{"compound": "corundum (Al₂O₃)", "system": "Y_Al–Hf_Al center, charge 0, spin 1/2, about C3 symmetry, nucleus: O with 2 Al at 1.83 to 1.85 Å, 1 Hf at 2.14 Å and 1 Y at 2.28 Å, 2.14 Å from the atom with the most spin, mean of 3 alike", "method": "PBEsol on HSE06 geometries", "¹⁷O isotropic hyperfine coupling constant [MHz]": -6.35, "anisotropic part b of the ¹⁷O hyperfine interaction (A∥ = a_iso + 2b) [MHz]": -3.88, "e²qQ/h for ¹⁷O [MHz]": -3.13, "spin density integrated over the atom's Voronoi cell [electrons]": 0.048}
{"compound": "monoclinic HfO₂", "system": "Ir_Hf defect, charge -2, spin 1/2, about C1 symmetry, nucleus: O with 1 Ir at 1.93 Å and 2 Hf at 2.01 to 2.12 Å, 1.93 Å from the atom with the most spin", "method": "r2SCAN on HSE06 geometries", "remark": "this charge is never the stable one; in a test radical the isotropic part was over 25% off the all-electron value", "¹⁷O isotropic hyperfine coupling constant [MHz]": -11.0, "anisotropic part b of the ¹⁷O hyperfine interaction (A∥ = a_iso + 2b) [MHz]": -16.5}
{"compound": "rock-salt MgO", "system": "Hᵢ–Ti_Mg center, charge -1, spin 1, about C3v symmetry, nucleus: O with 6 Mg at 2.09 to 2.12 Å, 3.61 Å from the atom with the most spin, mean of 3 alike", "method": "r2SCAN on HSE06 geometries", "remark": "in a test radical the isotropic part was over 25% off the all-electron value", "¹⁷O isotropic hyperfine coupling constant [MHz]": -0.52, "anisotropic part b of the ¹⁷O hyperfine interaction (A∥ = a_iso + 2b) [MHz]": -0.35}
{"compound": "monoclinic ZrO2", "space_group": "P21/c", "system": "Cl on O's site next to a vacancy of O, charge 0, spin 1/2, on the O site with 3 Zr at a mean 2.09 Å and the O site with 3 Zr at a mean 2.09 Å, about C1 symmetry, nucleus: O with 4 Zr at 2.14 to 2.27 Å, 3.78 Å from the atom with the most spin", "method": "r2SCAN on HSE06 geometries", "remark": "in a test radical the isotropic part was over 25% off the all-electron value", "¹⁷O isotropic hyperfine coupling constant [MHz]": -3.55, "anisotropic part b of the ¹⁷O hyperfine interaction (A∥ = a_iso + 2b) [MHz]": -2.45}